Calculations on cubic CsRbTe [F4̄3m] with LDA yield a formation energy of -1.15 eV/atom.
Calculations on orthorhombic Ba₃OSi [Imma] with r²SCAN yield a volume of 30.8 Å³/atom.
With SCAN, we obtain for Cs2PdS2 [Immm] a formation energy of -1.08 eV/atom.
With r²SCAN, we obtain for trigonal NbTa₂W₃ [P3̄m1] a resistivity times mean free path, ρλ (along c) of 7.032 10⁻¹⁶ Ω m².